HSE06 run on GeO6PbZn2 (R3), in the Zn2SnGeO6 lattice finished: calculated bandgap energy = 2.2 eV
HSE06 run on corundum-type In2O3 finished: calculated bandgap energy = 2.4 eV [expt.: optical gap = 3.7 eV (corundum (α))]
PBE0@PBE run on GeO2 (P43212) finished: calculated bandgap energy = 6.1 eV [expt.: GeO2 (rutile, P42/mnm): band gap = 4.68 eV]
HSE06 run on ScPbAsBr2 (P-6m2), on the lattice of ScPbPBr2 finished: calculated bandgap energy = 1.6 eV
SCAN run on BaO9Sn3Sr2 (P4/mmm) finished: calculated bandgap energy = 1.8 eV
HSE06 run on C3O8Ti (C2) finished: calculated bandgap energy = 4.3 eV
RPBE run on AlGaSb2 (P-4m2), under biaxial strain of -2% in the (001) plane finished: calculated bandgap energy = 0.4 eV
PBE run on AsClHg2 (R3m) finished: calculated bandgap energy = 0.0 eV
PBEsol run on NiPtRu2 (P2/m), at p = 3 GPa finished: calculated bandgap energy = 0.0 eV
HSE06@PBE run on GeO4Si (C2), under biaxial strain of -0.8% in the (001) plane finished: calculated bandgap energy = 6.5 eV
HSE06@PBE run on AlCd3GaO8Sn (Cm), under biaxial strain of -1% in the (010) plane finished: calculated bandgap energy = 2.1 eV
HSE06 run on AlInSb2 (P3m1), under biaxial strain of -1% in the (0001) plane finished: calculated bandgap energy = 1.0 eV
LDA run on AsCrNi (P-62m), uniaxial [11-20] strain of +1.5%, laterally clamped finished: calculated bandgap energy = 0.0 eV
vdW-DF-cx run on LaNaO6Ti2 (Fm-3m), at p = 12 GPa finished: calculated bandgap energy = 1.9 eV
vdW-DF-C09 run on K6MnO4 (P63mc), FM state finished: calculated bandgap energy = 0.0 eV
PBEsol run on GaORbSe (Pmm2), in the KGaOSe lattice finished: calculated bandgap energy = 0.0 eV
HSE06@PBE run on Al2LaLuO6 (R32), under biaxial strain of -2.4% in the (0001) plane finished: calculated bandgap energy = 6.8 eV
PBE run on Al5Co4Ni (P4/m), under biaxial strain of -1.2% in the (001) plane finished: calculated bandgap energy = 0.0 eV
PBEsol run on AlN3Nb2 (C2/m) finished: calculated bandgap energy = 0.0 eV
MS2 run on GaNi3 (Pm-3m) finished: calculated bandgap energy = 0.0 eV [expt.: band gap = 0 eV (Cu3Au type, a metal, no gap)]
HSE06@PBE run on BiLi2NbO6 (R3), under biaxial strain of -0.5% in the (0001) plane finished: calculated bandgap energy = 3.0 eV
PBEsol run on HgS4Zn3 (P3m1), under +1.12% shear between [1-100] and [11-20] finished: calculated bandgap energy = 0.7 eV
HSE06@PBE run on Zn3As2S2Cl8 (C2/m) finished: calculated bandgap energy = 3.5 eV
AM05 run on GaP (R-3m), +2% biaxial strain in the (11-20) plane, other dimensions held finished: calculated bandgap energy = 0.7 eV [expt.: unstrained GaP (zincblende, F-43m): band gap = 2.27 eV (300 K)]